| formula | space group | theory | result |
|---|---|---|---|
| AuRhY₂ | #123 | r2SCAN | ⟨V_Bader⟩(Y) 15.1 Å³; ⟨V_Bader⟩(Rh) 26.9 Å³; ⟨V_Bader⟩(Au) 29.0 Å³ |
| CeCl₆LiRb | #163 | r²SCAN+rVV10 | ⟨V_Bader⟩(Rb) 28.8 Å³; ⟨V_Bader⟩(Li) 3.7 Å³; ⟨V_Bader⟩(Ce) 17.6 Å³; ⟨V_Bader⟩(Cl) 35.0 Å³ |
| Nb3SBr3Cl4 | P3m1 | r²SCAN+rVV10 | ⟨V_Bader⟩(Nb) 13.4 Å³; ⟨V_Bader⟩(S) 24.3 Å³; ⟨V_Bader⟩(Br) 28.6 Å³; ⟨V_Bader⟩(Cl) 26.7 Å³ |
| Cs2RhCl2F4 | I4/mmm | r2SCAN | ⟨V_Bader⟩(Cs) 35.8 Å³; ⟨V_Bader⟩(Rh) 11.0 Å³; ⟨V_Bader⟩(Cl) 30.7 Å³; ⟨V_Bader⟩(F) 15.9 Å³ |
| F₁₁FeZr₂ | #72 | r²SCAN+U | ⟨V_Bader⟩(Fe) 7.8 Å³; ⟨V_Bader⟩(Zr) 9.8 Å³; ⟨V_Bader⟩(F) 14.3 Å³ |
| B₂Fe₅P | #140 | r2SCAN | ⟨V_Bader⟩(Fe) 9.5 Å³; ⟨V_Bader⟩(B) 8.0 Å³; ⟨V_Bader⟩(P) 13.9 Å³ |
| BaSe₂ | #8 | r²SCAN+rVV10 | ⟨V_Bader⟩(Ba) 29.2 Å³; ⟨V_Bader⟩(Se) 38.0 Å³ |
| Ga₄MnSe₈Zn | #5 | r²SCAN+rVV10 | ⟨V_Bader⟩(Zn) 14.8 Å³; ⟨V_Bader⟩(Mn) 15.1 Å³; ⟨V_Bader⟩(Ga) 14.5 Å³; ⟨V_Bader⟩(Se) 31.3 Å³ |
| BeBr₄GaK | #11 | r²SCAN+rVV10 | ⟨V_Bader⟩(K) 21.0 Å³; ⟨V_Bader⟩(Be) 2.1 Å³; ⟨V_Bader⟩(Ga) 26.3 Å³; ⟨V_Bader⟩(Br) 37.8 Å³ |
| As₂Sc₆Zn | #189 | r2SCAN | ⟨V_Bader⟩(Sc) 14.3 Å³; ⟨V_Bader⟩(Zn) 33.2 Å³; ⟨V_Bader⟩(As) 33.1 Å³ |
| H₂O₁₀U₃ | #2 | r2SCAN | ⟨V_Bader⟩(U) 14.7 Å³; ⟨V_Bader⟩(O) 16.4 Å³; ⟨V_Bader⟩(H) 1.9 Å³ |
| Cr₂O₈SrTl₂ | #166 | r2SCAN | ⟨V_Bader⟩(Tl) 25.2 Å³; ⟨V_Bader⟩(Sr) 17.4 Å³; ⟨V_Bader⟩(Cr) 7.0 Å³; ⟨V_Bader⟩(O) 15.4 Å³ |